{"formula": "parallel bilayer of WSi2N4 on MoSi2N4 in AbBcBbA CaAbAaC stacking", "case": "sites lettered from the bottom, anions in capitals, strained to a common lattice", "xc": "HSE06-D3(BJ) on r2SCAN+rVV10 geometries", "remark": "not checked against measurements; sensitive to the layer spacing, which this method didn't relax", "energy relative to AbBcBbA BcCaCcB stacking [meV per unit cell]": -0.03}